Crystal  Symmetry  Method  Remark  Highest phonon wavenumber at q = 0 (without LO–TO splitting) [cm^-1]  observed
zirconium dioxide  #62  r²SCAN  without LO-TO splitting  689  ZrO2 (monoclinic, P21/c): highest zone-centre phonon 757 cm⁻¹ (highest Raman-active mode, Raman spectroscopy)
La6TaO12  #148  r²SCAN  without LO-TO splitting  696  -